DFT results

Task: estimate the r²SCAN+rVV10 shifted to the HSE06 gap result for C28H24N2S2 in P-1.
Answer: V_d 5.7

Q: What does r²SCAN shifted to the HSE06 gap give for Cs1 H3 Ni1 in P6_3/mmc, #194?
A: The V_d is 5.3.

Task: estimate the r²SCAN+rVV10 shifted to the HSE06 gap result for C20H18N2O8 in P-1, #2.
Answer: V_d 9.6

Q: What does r²SCAN+rVV10 shifted to the HSE06 gap give for CNS2F5 in P-1?
A: The V_d is 25.

Task: estimate the r²SCAN+rVV10 shifted to the HSE06 gap result for C12H12ClN3O5 in P-1, #2.
Answer: V_d 4.6

Task: estimate the r²SCAN shifted to the HSE06 gap result for Ba1 F6 Mg1 in C2/m, #12.
Answer: V_d 6.5

Q: What does r²SCAN+rVV10 shifted to the HSE06 gap give for C15H10BrClO in P-1?
A: The V_d is 8.6.

Q: What does r²SCAN+rVV10 shifted to the HSE06 gap give for C8H10O3 in P2_1, #4?
A: The V_d is 15.

Q: What does r²SCAN+rVV10 shifted to the HSE06 gap give for C13H13N5O6 in P-1, #2?
A: The V_d is 8.2.

Task: estimate the r²SCAN+rVV10 shifted to the HSE06 gap result for C30H28S2 in P-1, #2.
Answer: V_d 3.7

Q: What does r²SCAN+rVV10 shifted to the HSE06 gap give for C16H12N8S2 in P-1, #2?
A: The V_d is 4.8.

Q: What does r²SCAN+rVV10 shifted to the HSE06 gap give for C12H12ClFN2O3 in P-1, #2?
A: The V_d is 5.8.

Task: estimate the r²SCAN+rVV10 shifted to the HSE06 gap result for C36H44 in P-1.
Answer: V_d 7.0

Task: estimate the r²SCAN shifted to the HSE06 gap result for Cl2 F2 K1 Rb1 in I4mm, #107.
Answer: V_d 24

Task: estimate the r²SCAN shifted to the HSE06 gap result for F2 O1 Ti1 in P4/mmm, #123.
Answer: V_d 16

Task: estimate the r²SCAN+rVV10 shifted to the HSE06 gap result for C11H14N2O4 in P-1, #2.
Answer: V_d 6.6